Calculated properties

Nb2TiVSe8 (C2/m, #12); PBEsol; N(E) within ~0.4 eV of E_F: 0.604 states/eV per atom; spin polarization near E_F: 25.36 %; maximum spin magnetic moment on a single atom: 1.264 Bohr magnetons
ordered Zr0.5Ti0.5Si (Pmn21, #31), Si-site Bi (next to 2 Si, 4 Ti and 3 Zr), 1 in 16; PBEsol; N(E) within ~0.4 eV of E_F: 0.409 states/eV per atom
cubic Laves phase CaPt2, Pt-site Au, 6.25% Au; r2SCAN; N(E) within ~0.4 eV of E_F: 0.561 states/eV per atom
hcp Li (P63/mmc); LDA; N(E) within ~0.4 eV of E_F: 0.447 states/eV per atom
ZrTa2C3 (P-3m1, #164); SCAN; N(E) within ~0.4 eV of E_F: 0.278 states/eV per atom
Hf2ZrBC2 (P3m1), Ta substituting for Zr, 1 in 4; LDA; N(E) within ~0.4 eV of E_F: 0.247 states/eV per atom
vanadium dioxide(R), vanadium-site W, 25% W; PBE+U; N(E) within ~0.4 eV of E_F: 0.373 states/eV per atom
Ti2NbCo8Al (Pmm2, #25), Co-site Pt (site 2 of 4), 1 in 16; r2SCAN (remark: doubtful); N(E) within ~0.4 eV of E_F: 1.023 states/eV per atom; spin polarization near E_F: -25.62 %; total spin magnetic moment of the cell: 18.76 Bohr magnetons; maximum spin magnetic moment on a single atom: 1.674 Bohr magnetons
Pd4AuAgSn4 (Pm, #6); LDA; N(E) within ~0.4 eV of E_F: 0.325 states/eV per atom
α′-Ag3In (Pm-3m, #221), Ag-site Cd, 1 in 24; r2SCAN; N(E) within ~0.4 eV of E_F: 0.287 states/eV per atom
Al2Cu (P-3m1, #164), Cu-site Li, under +2% of biaxial strain in the (0001) plane ({111} on the underlying cubic axes), 1 in 9; PBE; N(E) within ~0.4 eV of E_F: 0.307 states/eV per atom
1T-NiTe2 (P-3m1), neutral Ni interstitial, 27-atom cell; revPBE; N(E) within ~0.4 eV of E_F: 0.560 states/eV per atom